Task: estimate the DFT (PBE) result for the (100) surface of rutile SnO2 (P42/mnm) (4.8 Å film).
Answer: calculated smallest direct gap 1.911 eV
Experiment gives bulk SnO2 (tetragonal, P42/mnm) a band gap of 3.6 eV.

Task: estimate the r2SCAN+rVV10 result for the point defect V_Sc[0] in scandium indium oxide (ScInO3) (R32) (40 atoms per supercell).
Answer: net spin moment of the cell 3 μB and largest spin moment on one atom 0.637 μB

Task: estimate the PBE+D3(BJ) result for the point defect Se_S (site 4 of 4) in molybdenum rhenium sulfide (Mo3ReS8) (Pmm2) (1 out of 16).
Answer: density of states within about 0.4 eV of the Fermi level 0.212 states/eV per atom

Q: What does HSE06 hybrid DFT give for the point defect Si_i[0] in ordered Si0.5Sn0.5 (P1) (24 atoms per supercell)?
A: The calculated widest gap near the Fermi level is 0.274 eV and the calculated gap between filled and empty levels is 0.274 eV.